trigonal GaAlAs2 [P3m1], +1% biaxial strain parallel to (0001)
functional: DFT (PBEsol)
volume: 23.2 Å3/atom

cubic NbIrCo4 [F-43m]
functional: PET-OMat-S (machine-learned potential)
heat of formation: -0.17 eV atom⁻¹